Computed values

formula  system  method  remark  log10 of the uptake rate on nitrided Si over that on SiO2 at 150 °C  log10 of the uptake rate on nitrided Si over that on SiO2 at 250 °C  log10 of the uptake rate on nitrided Si over that on SiO2 at 350 °C
Si(100)-(2×1), with one NH2 and one H on each dimer, and every NH2 on the same side of the row versus amorphous SiO2 with 4.1 OH per nm²  initial uptake of HfCl4 with no inhibitor, precursor pressure at the surface 10 Pa  transition-state theory on HSE06-D3(BJ)//r2SCAN+rVV10 (no better than guessing on published processes)  r2SCAN+rVV10 missed its lab check on sticking probabilities; first steps on ideal surfaces, not a film's selectivity; one patch of a glass that a learned potential made; the slab has a lower form; this approach missed its lab check on selectivity; uptake on nitrided Si is rough  0.0  -0.1  -0.3